Computed values

crystal & space group & system & theory & result \\
\hline
MnGaGe & P4/nmm & Si substituting for Ga, 1 in 8 & PBEsol+DMFT & largest lasting magnetic moment of any d shell in the paramagnetic regime 2.430 μB; largest equal-time local magnetic moment of any d shell 2.913 μB \\
PdMnP & P31m & - & PBEsol+DMFT & largest lasting magnetic moment of any d shell in the paramagnetic regime 2.539 μB; largest equal-time local magnetic moment of any d shell 2.951 μB \\
BaAgVTe3 & P21/m & - & PBEsol+DMFT & largest lasting magnetic moment of any d shell in the paramagnetic regime 2.501 μB; largest equal-time local magnetic moment of any d shell 2.804 μB \\
In2Ni6N & Fm-3m & - & PBEsol+DMFT & largest lasting magnetic moment of any d shell in the paramagnetic regime 0.069 μB; largest equal-time local magnetic moment of any d shell 1.024 μB \\
Cr5B6 & Cmmm & - & PBEsol+DMFT & largest lasting magnetic moment of any d shell in the paramagnetic regime 0.256 μB; largest equal-time local magnetic moment of any d shell 1.882 μB \\
AgCu2PS4 & Pmn21 & Pd substituting for Cu, 12.5% Pd & PBEsol+DMFT & largest lasting magnetic moment of any d shell in the paramagnetic regime 0.027 μB; largest equal-time local magnetic moment of any d shell 0.467 μB \\
PdAsS & P2_13 & - & PBEsol+DMFT & largest lasting magnetic moment of any d shell in the paramagnetic regime 0.040 μB; largest equal-time local magnetic moment of any d shell 0.882 μB; quasiparticle mass enhancement 1.051 \\
PtFe3N & R-3m & oxygen dopant on a nitrogen site, substitution level 1/7 & PBEsol+DMFT & largest lasting magnetic moment of any d shell in the paramagnetic regime 2.258 μB; largest equal-time local magnetic moment of any d shell 2.636 μB \\
GaCoZr(10-10) slab & P-62m & film 7.9 angstroms in thickness & PBEsol+DMFT & largest lasting magnetic moment of any d shell in the paramagnetic regime 0.374 μB; largest equal-time local magnetic moment of any d shell 1.442 μB; quasiparticle mass enhancement 1.240 \\
Al5Fe2Ti & I4/mmm & - & PBEsol+DMFT & largest lasting magnetic moment of any d shell in the paramagnetic regime 1.512 μB; largest equal-time local magnetic moment of any d shell 2.118 μB \\
MgO & Fm-3m & Nb substituting for Mg, 6.25% Nb & PBEsol+DMFT & largest lasting magnetic moment of any d shell in the paramagnetic regime 2.778 μB; largest equal-time local magnetic moment of any d shell 2.901 μB \\
TeO2 & P2_12_12_1 & nickel dopant on a tellurium site, 25% Ni doping & PBEsol+DMFT & largest lasting magnetic moment of any d shell in the paramagnetic regime 1.842 μB; largest equal-time local magnetic moment of any d shell 1.889 μB \\
PtRh2Mn3(10-10) slab & P-3m1 & film 3.7 angstroms in thickness & PBEsol+DMFT & largest lasting magnetic moment of any d shell in the paramagnetic regime 4.201 μB; largest equal-time local magnetic moment of any d shell 4.269 μB \\
Ga2Mn & P4/mmm & molybdenum dopant on a manganese site, 12.5% Mo doping & PBEsol+DMFT & largest lasting magnetic moment of any d shell in the paramagnetic regime 2.130 μB; largest equal-time local magnetic moment of any d shell 2.689 μB \\
Zr3Fe & P4/mmm & Co substituting for Fe, 1 in 8 & PBEsol+DMFT & largest lasting magnetic moment of any d shell in the paramagnetic regime 0.631 μB; largest equal-time local magnetic moment of any d shell 1.782 μB \\
VMgI4 & P2/m & ultrathin sheet, 2-layer & PBEsol+DMFT & largest lasting magnetic moment of any d shell in the paramagnetic regime 3.022 μB; largest equal-time local magnetic moment of any d shell 3.110 μB \\
Rh3La2Ge & P6_3/mmc & - & PBEsol+DMFT & largest lasting magnetic moment of any d shell in the paramagnetic regime 0.051 μB; largest equal-time local magnetic moment of any d shell 1.221 μB; quasiparticle mass enhancement 1.070 \\
delafossite CuLaO2 & R-3m & chromium dopant on a copper site, substitution level 1/8 & PBEsol+DMFT & largest lasting magnetic moment of any d shell in the paramagnetic regime 4.670 μB; largest equal-time local magnetic moment of any d shell 4.706 μB \\
TiNb2Ba3O9 & P-3m1 & - & PBEsol+DMFT & largest lasting magnetic moment of any d shell in the paramagnetic regime 0.194 μB; largest equal-time local magnetic moment of any d shell 1.458 μB \\
Al2Pt2CoTi & Pm & - & PBEsol+DMFT & largest lasting magnetic moment of any d shell in the paramagnetic regime 0.297 μB; largest equal-time local magnetic moment of any d shell 1.601 μB; quasiparticle mass enhancement 1.282 \\
2H-NbSe2 & P63/mmc & Fe substituting for Nb, 1 in 8 & PBEsol+DMFT & largest lasting magnetic moment of any d shell in the paramagnetic regime 0.271 μB; largest equal-time local magnetic moment of any d shell 1.828 μB \\
Fe4ZrSi2 & P4_2/mnm & - & PBEsol+DMFT & largest lasting magnetic moment of any d shell in the paramagnetic regime 0.937 μB; largest equal-time local magnetic moment of any d shell 1.988 μB; quasiparticle mass enhancement 2.272 \\
NiMnSTe & R3m & neutral antisite nickel on the sulfur sublattice, 28-atom host supercell & PBEsol+DMFT & largest lasting magnetic moment of any d shell in the paramagnetic regime 4.029 μB; largest equal-time local magnetic moment of any d shell 4.122 μB \\
CrI3 & R-3 & - & PBEsol+DMFT & largest lasting magnetic moment of any d shell in the paramagnetic regime 3.369 μB; largest equal-time local magnetic moment of any d shell 3.549 μB \\